Simulation summary

At the HSE06 ΔSCF on r2SCAN geometries level, a S_O-Y_Hf pair in monoclinic hafnia (space group P2_1/c) (charge -1, on the O site with 3 Hf at 2.04 to 2.14 Å, atom: S with 4 Hf at 2.38 to 3.17 Å, 8 O at 2.66 to 2.99 Å and 1 Y at 2.67 Å, part of the defect) (remark: such values missed their lab check, which had only other elements) shows a S 2p BE shift referenced to the sulfur-on-oxygen defect with charge 0 of -0.34 eV.